Simulation summary

clean ruthenium (0001) surface, reaction Ru(EtCp)2 → C14H17Ru* + H* (by C-H scission; Ru(EtCp)2 = bis(ethylcyclopentadienyl)ruthenium) at a full inhibitor layer of octylphosphonic acid (bound by OctPO3H2 → PC8H18O3* + ½ H2; 5.7 per nm²), supercell area 1.57 nm², p$_{gas}$ = 10 Pa
functional: transition-state theory on rev-vdW-DF2//r2SCAN+rVV10
remark: not checked against measurements; a structure isn't fully relaxed; a surface atom is drawn up, over an unknown barrier; from a constrained structure, not a true saddle; with estimated vibrations
log k (base 10, k in s⁻¹) for the surface reaction from the adsorbed state at 250 °C: -106.8

amorphous Si3N4 with 4.3 NH2 and 4.3 NH per nm², reaction N-H* + Hf(NMe2)4 → N-Hf(NMe2)3* + HNMe2 (Hf(NMe2)4 = tetrakis(dimethylamido)hafnium) at a full inhibitor layer of benzoic acid (bound by PhCOOH + NH2* → C7H5O2* + NH3; 4.3 per nm²), less one molecule per cell,, 1.16 nm² cell, gas at 10 Pa
functional: transition-state theory on ωB97M-V//r2SCAN+rVV10
remark: not checked against measurements; a higher saddle may lie on the way; its edge-sharing tetrahedra may be unusually reactive; one patch of a glass that a learned potential made; the slab has a lower form; with estimated vibrations
log₁₀ of the net reaction rate per surface site (s⁻¹) at 150 °C, side reactions ignored: -37.8
log₁₀ of the net reaction rate per surface site (s⁻¹) at 250 °C, side reactions ignored: -31.9
log₁₀ of the net reaction rate per surface site (s⁻¹) at 350 °C, side reactions ignored: -27.8

non-crystalline HfO$_{2}$ with 6.7 surface OH groups per square nanometer, reaction O-H* + HfCpCl3 → O-HfCl3* + CpH (HfCpCl3 = trichloro(cyclopentadienyl)hafnium) at a full inhibitor layer of aniline (bound by aniline + OH* → C6H6N* + H2O; 4.2 per nm²), supercell area 1.19 nm², p$_{gas}$ = 10 Pa
functional: transition-state theory on rev-vdW-DF2//r2SCAN+rVV10
remark: not checked against measurements; a surface atom is drawn up, over an unknown barrier; from a constrained structure, not a true saddle; one patch of a glass that a learned potential made; the inhibitors move aside, over an unknown barrier; with estimated vibrations
log k (base 10, k in s⁻¹) for the surface reaction from the adsorbed state at 250 °C: -22.0

clean tungsten (110) surface, reaction [C4H9S]* + LaCp3 → C5H5* + [C4H9S]La(C5H5)2 (LaCp3 = tris(cyclopentadienyl)lanthanum) at a full inhibitor layer of butanethiol (bound by BuSH → C4H9S* + ½ H2; 6.1 per nm²), less one molecule per cell,, supercell area 1.48 nm², p$_{gas}$ = 10 Pa
functional: transition-state theory on rev-vdW-DF2//r2SCAN+rVV10
remark: not checked against measurements; from a constrained structure, not a true saddle; the final products' energy is unknown; the reference layer relaxed to a lower form; with estimated vibrations
log₁₀ of the net reaction rate per surface site (s⁻¹) at 150 °C, side reactions ignored: -50.8
log₁₀ of the net reaction rate per surface site (s⁻¹) at 250 °C, side reactions ignored: -41.6
log₁₀ of the net reaction rate per surface site (s⁻¹) at 350 °C, side reactions ignored: -35.3

θ-phase TaN(0001) capped by one monolayer of NH in the next N positions, reaction N-H* + Hf(NMe2)4 → N-Hf(NMe2)3* + HNMe2 (Hf(NMe2)4 = tetrakis(dimethylamido)hafnium), supercell area of 0.89 nm²
functional: r2SCAN+rVV10
remark: crowded by its periodic images; its electronic state is in doubt
partial charge of the reacting H atom at the transition state from Bader analysis: 0.48 e
partial charge of the reacting Hf atom at the transition state from Bader analysis: 2.49 e

bare Cu(111), reaction [C6H6N]* + Hf(MeCp)2Me2 → Me* + [C6H6N]Hf(MeCp)2Me (Hf(MeCp)2Me2 = dimethylbis(methylcyclopentadienyl)hafnium) at a full inhibitor layer of aniline (bound by aniline → C6H6N* + ½ H2; 5.4 per nm²), less one molecule per cell,, 1.48 nm² cell, gas at 10 Pa
functional: transition-state theory on rev-vdW-DF2//r2SCAN+rVV10
remark: not checked against measurements; a higher saddle may lie on the way; a lower path may exist; a surface atom is drawn up, over an unknown barrier; an inhibitor lifts off the surface, over an unknown barrier; an unconfirmed saddle; with estimated vibrations
log₁₀ of the net reaction rate per surface site (s⁻¹) at 150 °C, side reactions ignored: -20.7
log₁₀ of the net reaction rate per surface site (s⁻¹) at 250 °C, side reactions ignored: -17.2
log₁₀ of the net reaction rate per surface site (s⁻¹) at 350 °C, side reactions ignored: -14.8

Si(100) (2×1) reconstructed surface with every dimer atom capped by one H, H2 adsorbed on a full inhibitor layer of butylphosphonic acid (bound by BuPO3H2 + H* → PC4H10O3* + H2; 5.1 per nm²), supercell area 1.18 nm², p$_{gas}$ = 10 Pa
functional: transition-state theory on ωB97M-V//r2SCAN+rVV10
remark: r2SCAN+rVV10 missed its lab check on layers' densities and losses
log10 of the equilibrium fractional coverage of the molecular (non-dissociated) precursor state at 250 °C, ignoring its reactions: -7.0

Cu2O(100) with 5.6 bridging OH per nm² (a model of copper's native oxide), carrying the product of CoCp(CO)2 → C7H4CoO2* + H* (by C-H scission), reaction Co(CO)2(C5H4)* + H2 → Co(CO)(C5H4)(H2)* + CO (with the co-reactant's H-H bond parted), supercell area 1.43 nm², p$_{gas}$ = 10 Pa
functional: transition-state theory on r2SCAN+rVV10
remark: not checked against measurements; a higher saddle may lie on the way; a spin crossing wasn't calculated; an approximate top, which may be no true saddle; its electronic state is in doubt; the precursor's own reaction is doubtful; with estimated vibrations
log₁₀ of the net reaction rate per surface site (s⁻¹) at 150 °C, side reactions ignored: -16.2
log₁₀ of the net reaction rate per surface site (s⁻¹) at 250 °C, side reactions ignored: -12.3
log₁₀ of the net reaction rate per surface site (s⁻¹) at 350 °C, side reactions ignored: -9.7
log₁₀ of the net reaction rate per surface site (s⁻¹) at 450 °C, side reactions ignored: -7.8